DFT results

formula  symmetry  system  functional  remark  result  measured
Co3CuNi4  Cm  +1.5% biaxial strain in the (001) plane  hybrid DFT (HSE06)  -  calculated band gap 0.0 eV  -
WO3  Pm-3m  +3% shear strain between [110] and [001]  hybrid DFT (HSE06)  -  calculated smallest direct gap 2.731 eV; energy relative to the unstrained cell 2.975 meV/atom; shear stress 2.329 GPa  unstrained WO3 (P21/c): smallest direct gap = 3.5 eV (direct optical gap, photoelectrochemical)
Hf3RuRh2  #123  -  DFT-PBEsol  -  density of states within about 0.2 eV of the Fermi level 0.741 states/eV per atom  -
BeZn3TeS3  #46  -  DFT (r2SCAN)  -  mean electron effective mass 0.24 electron masses  -
LaZnPS  #166  -  DFT-PBEsol  -  formation energy -1.2 eV per atom  -
InGa4P4Sb  #44  +1% equibiaxial strain in (001)  hybrid DFT (HSE06)  -  longest distance from Sb to its first shell of neighbours 2.723 Å  -
MoCo3Si2  P4/mmm  -  DFT (r2SCAN)  -  net magnetic moment 0.4 μB per atom  -
ordered Mg3Ga0.5Al0.5  #123  -  LAK  -  formation energy 0.0 eV per atom  -
cadmium sulfide  #156  -  DFT (r2SCAN)  -  mean electron effective mass 0.15 electron masses  CdS (wurtzite, zincblende): electron mass = 0.21 m_e (300 K)
ordered W0.5Mo0.5O3  #123  -  DFT-PBEsol  -  volume 14 Å³ per atom  -
carbon disulfide  #64  under 4 GPa pressure  PET-OMAD-S+D3(BJ) (machine-learned potential)  -  volume 18 Å³ per atom  -
Ga5N2PSb2  #160  under 5 GPa pressure  DFT (r2SCAN)  -  change in volume -5.568 %  -
Ba2RuFeO6  #225  [111] axis strained uniaxially by -0.75%  DFT-PBEsol  -  density of states within about 0.2 eV of the Fermi level 0.700 states/eV per atom; spin polarisation near the Fermi level 59.53 %; largest spin moment on one atom 3.622 μB; energy relative to the unstrained cell -3.653 meV/atom; uniaxial stress, positive in tension -1.894 GPa  -
Ag2CdSiS2Se2  #5  -  TASK  -  onset of strong absorption (10 per μm) 3.469 eV; reflectance at 589 nm 18.38 %; refractive index at 589 nm 2.501; extinction coefficient at 589 nm 0.024; refractive index at 193 nm 2.094; extinction coefficient at 193 nm 1.310  -
Zn4HgS2Te3  #8  -  hybrid DFT (HSE06)  -  volume 26 Å³ per atom  -
SmCo3B2  #191  -  DFT (r2SCAN)  doubtful  formation energy -0.3 eV per atom  -